DFT (r2SCAN) run on Ti5Sn3 (P6_3/mcm, hexagonal), (10-11)-oriented surface (remark: perhaps lowered by a distortion) finished: surface energy = 1.7 J m-2
DFT (r2SCAN) run on CoIr2 (Immm), (001) surface finished: surface energy = 2.7 J m-2
DFT (r2SCAN) run on anatase TiO2 (I41/amd), (101) surface finished: surface energy = 0.7 J m-2 [expt.: TiO2 (anatase, I41/amd): mean surface energy 0.7 J/m²]
DFT (r2SCAN) run on CaV2O6 (Pbcn, orthorhombic), (010)-oriented surface finished: surface energy = 0.6 J m-2
DFT (r2SCAN) run on NaGaTe2 (I4/mcm, tetragonal), (211)-oriented surface finished: surface energy = 0.2 J m-2
r2SCAN+rVV10 run on Sr2Pd2Sb (C2/c, monoclinic), (11-1)-oriented surface finished: surface energy = 0.9 J m-2
DFT (r2SCAN) run on SrLaAuSi3 (Fmmm, orthorhombic), (012)-oriented surface finished: surface energy = 0.9 J m-2
DFT (r2SCAN) run on Nb6ReAu (Pm-3, cubic), (321)-oriented surface finished: surface energy = 2.7 J m-2
DFT (r2SCAN) run on Zr5Sn3N (P6_3/mcm, hexagonal), (10-10)-oriented surface finished: surface energy = 1.5 J m-2
DFT (r2SCAN) run on Fe8Co2Si (C2/m), (40-3) surface finished: surface energy = 2.5 J m-2
DFT (r2SCAN) run on Sr2InGe (P21/m), (10-2) surface finished: surface energy = 0.6 J m-2
r2SCAN+rVV10 run on Sr(OH)2 (Pnma), (100) surface finished: surface energy = 0.4 J m-2